MgNb$_2$Ir$_3$ (110) (space group P4/mmm, tetragonal), film 8.2 angstroms in thickness by HSE03 => calculated band gap 0.00 eV
BeZnS$_2$, (010)-oriented film, ~7 Å thick ({110} of the parent cubic lattice), outermost S replaced by Te by DFT-HSE06 => calculated band gap 2.81 eV
ZrV2SnSe8 (space group C2), sheet, 2 layers by rVV10 (remark: doubtful: the cells may differ in a second way, such as a distortion that only some of them made, so their differences needn't come from the stated change) => calculated band gap 0.00 eV
CoAl$_3$ (space group P4$_2$/mnm, tetragonal) by DFT-HSE06 => calculated band gap 0.00 eV
Ir$_3$Rh (space group I4/mmm, tetragonal) by HISS => calculated band gap 0.00 eV
Sr2As (space group I4/mmm), (100) surface, 11.9 Å film by BEEF-vdW => calculated band gap 0.00 eV
ordered Pb2CdTe0.5S0.5Se2 (space group C2, no. 5) by DFT-PBEsol (remark: doubtful: it relaxed to a cell whose proportions differ from the given one's by over 8%) => calculated band gap 0.12 eV
Rb2AgNbS4 (space group Fddd), (010) surface, 16.9 Å film by r²SCAN+D3(BJ)-ATM => calculated band gap 1.80 eV
Ag$_3$Zn$_2$F$_8$ (110) (space group C2/m, monoclinic), film 11.1 angstroms in thickness by BEEF-vdW (remark: doubtful: the gap is so narrow that the bands may be crossed or inverted) => calculated band gap 0.04 eV
AgBi3O4Br2 (space group Amm2), (110) surface, 5.9 Å film by HSE12 => calculated band gap 3.49 eV
VRuGa (space group I4mm, tetragonal) by DFT-HSE06 => calculated band gap 0.00 eV
Hf$_5$Zr$_2$N$_2$ (010) (space group C2/m, monoclinic), film 6.6 angstroms in thickness by DFT-PBEsol => calculated band gap 0.00 eV
RuRh$_2$Pt (space group I4/mmm, tetragonal) by DFT-HSE06 => calculated band gap 0.00 eV
Mg2NiAg (space group Fm-3m), (110) surface, 8.9 Å film by DFT-HSE06 => calculated band gap 0.00 eV
LaBiO4 (space group C2/c), (001) surface, 6.2 Å film by DFT-PBEsol => calculated band gap 0.82 eV
CuGaOS (space group P21/c), (001) surface, 14.7 Å film by HSEsol => calculated band gap 1.79 eV
PbRuTeO$_6$ (11-20) (space group P312, trigonal), film 7.9 angstroms in thickness by DFT-HSE06 => calculated band gap 0.73 eV
Na$_2$AgAsS$_4$ (100) (space group I-4, tetragonal), film 10.5 angstroms in thickness by DFT-PBEsol => calculated band gap 1.33 eV
Sb$_2$Te$_2$O$_7$ (space group C2/m, monoclinic) by DD-r²SCANH => calculated band gap 4.24 eV
Fe$_7$InN$_2$ (space group Fm-3m, cubic) by DFT-PBEsol => calculated band gap 0.00 eV
SnGeO4 (space group C2/m), (001) surface, 7.4 Å film by r²SCAN+D3(BJ) => calculated band gap 3.12 eV
YWC2 (space group Pnma) by DFT-HSE06 => calculated band gap 0.00 eV
PbZrF$_6$, (110)-oriented film, ~9 Å thick, outermost F replaced by Br by DFT-r2SCAN => calculated band gap 3.88 eV
HfSn$_2$S$_3$Se$_3$ (space group R3, rhombohedral), 2D slab, 3 layers thick by HSEsol => calculated band gap 0.84 eV